When Ni3Si [No. 223] is calculated with Meep, on r²SCAN, the wire-grid polarisation extinction ratio for 365 nm light is 21.5 dB and the WGP transmission T (λ = 365 nm) is 64 %.